Calculated properties

## the reaction Rh(EtCp)(cod)* → Rh(cod)* + (EtCp)* on Rh(111) precovered with 5.7 CO per nm², 1.57 nm² cell, cod: 1,5-cyclooctadiene
harmonic transition-state theory on RPBE//rev-vdW-DF2 results
remark: the saddle is mainly another motion than the bond's breaking; may be too fast, as any rise to the separated fragments isn't counted
log10 of the rate constant of the forward reaction in s⁻¹ at 200 °C: 10.2
log10 of the rate constant of the forward reaction in s⁻¹ at 300 °C: 10.6
log10 of the rate constant of the forward reaction in s⁻¹ at 400 °C: 10.9

## SiCl₃* + SiCl₂* formation from SiCl₂SiCl₃* on the (210) plane of HfSi with a terminating Si layer (unit cell edges b < c < a)
harmonic transition-state theory on r2SCAN+rVV10//rev-vdW-DF2 results
remark: the same calculation in rev-vdW-DF2 missed its lab check on barriers; the saddle is mainly another motion than the bond's breaking; further bonds break past the saddle
log10 of the rate constant of the forward reaction in s⁻¹ at 200 °C: 1.8
log10 of the rate constant of the forward reaction in s⁻¹ at 300 °C: 3.9
log10 of the rate constant of the forward reaction in s⁻¹ at 400 °C: 5.4
log10 of the reverse rate coefficient in s⁻¹ per surface site at 300 °C, for unit coverages of the reacting species: -2.1

## the reaction CC(O)CHC(CF2)O* → CC(O)CHC(CF)O* + F* on Al/Cu-terminated η2-CuAl(001) (axes b < c < a)
harmonic transition-state theory on optB88-vdW//rev-vdW-DF2 results
remark: the same calculation in rev-vdW-DF2 missed its lab check on barriers; the surface itself rearranges
log10 of the rate constant of the forward reaction in s⁻¹ at 200 °C: 11.9
log10 of the rate constant of the forward reaction in s⁻¹ at 300 °C: 12.1
log10 of the rate constant of the forward reaction in s⁻¹ at 400 °C: 12.2
log10 of the reverse rate coefficient in s⁻¹ per surface site at 300 °C, for unit coverages of the reacting species: -3.7

## loss of one H atom from adsorbed CH₃CH(CH₃)OH to the Mo(110) surface, leaving CH₃C(CH₃)OH* and H*, at a CH₂CHCH₂ precoverage of 2.7 per nm², 1.12 nm² cell
harmonic transition-state theory on optB88-vdW//rev-vdW-DF2 results
remark: the same calculation in rev-vdW-DF2 missed its lab check on clean surfaces' barriers; may be too fast, as any rise to the separated fragments isn't counted
log10 of the rate constant of the forward reaction in s⁻¹ at 200 °C: 1.6
log10 of the rate constant of the forward reaction in s⁻¹ at 300 °C: 3.6
log10 of the rate constant of the forward reaction in s⁻¹ at 400 °C: 5.0
log10 of the reactive sticking coefficient at 300 °C, neglecting site blocking by the layer: -6.6